Q: What does r2SCAN meta-GGA give for NiGe2 (space group Cmce)?
A: The root mean square Fermi speed is 0.67 ×10⁶ m/s, the coupling weighted logarithmic mean phonon energy is 16 meV, the coupling weighted root mean square phonon energy is 18 meV, the lambda times mean square phonon energy is 130 meV², the phonon energy below which half of lambda lies is 16 meV and the highest phonon energy is 32 meV.

Task: estimate the r2SCAN meta-GGA result for La3MgO (space group Pm-3m).
Answer: root mean square Fermi speed 0.53 ×10⁶ m/s, coupling weighted logarithmic mean phonon energy 12 meV, coupling weighted root mean square phonon energy 16 meV, lambda times mean square phonon energy 110 meV², phonon energy below which half of lambda lies 10 meV and highest phonon energy 42 meV

Q: What does r2SCAN meta-GGA give for LaPt5 (space group P6/mmm)?
A: The root mean square Fermi speed is 0.53 ×10⁶ m/s, the coupling weighted logarithmic mean phonon energy is 9.9 meV, the coupling weighted root mean square phonon energy is 12 meV, the lambda times mean square phonon energy is 62 meV², the phonon energy below which half of lambda lies is 9.4 meV and the highest phonon energy is 29 meV.

Q: What does r2SCAN meta-GGA give for YNiGe (space group Pnma)?
A: The root mean square Fermi speed is 0.40 ×10⁶ m/s, the coupling weighted logarithmic mean phonon energy is 15 meV, the coupling weighted root mean square phonon energy is 17 meV, the lambda times mean square phonon energy is 120 meV², the phonon energy below which half of lambda lies is 15 meV and the highest phonon energy is 30 meV.